Calculated properties

Formula, Method, Remark, Result
CaCO3(10-14)/SeO2(100) junction, r2SCAN+rVV10, -, work of separation per unit area 0.410 J m⁻²; shortest distance across the interface 2.30 Å; interface dipole (ID) -0.297 eV
ZnO(10-10)/Zn2SnO4(101) [spinel (111)] junction, r2SCAN+rVV10, -, work of separation per unit area 1.86 J m⁻²; shortest distance across the interface 1.86 Å; interface dipole (ID) 0.599 eV
CoSn2(110)/MoO3(100) junction, r2SCAN+rVV10, this method failed a lab check: work of separation, work of separation per unit area 0.656 J m⁻²
Fm-3m CaF2(111) on P4/nmm BiOBr(001), r2SCAN+rVV10, -, work of separation per unit area 0.195 J m⁻²; shortest distance across the interface 2.98 Å; interface dipole (ID) 0.137 eV
α-W(110)/NiAs(10-10) junction, r2SCAN+rVV10, -, work of separation per unit area 3.28 J m⁻²; shortest distance across the interface 2.48 Å; contact potential difference Φ(W) − Φ(NiAs) -0.0171 eV
Ti5Si3(0001)/CdF2(111) junction, r2SCAN+rVV10, this method failed a lab check: work of separation, work of separation per unit area 2.00 J m⁻²
RbH(100)/GeS(100) junction, r2SCAN+rVV10, -, work of separation per unit area 0.348 J m⁻²; shortest distance across the interface 1.68 Å; interface dipole (ID) -1.67 eV
cubic GeTe(100)/AlAs(110) junction, r2SCAN+rVV10, -, work of separation per unit area 0.694 J m⁻²; shortest distance across the interface 2.53 Å; interface dipole (ID) -0.925 eV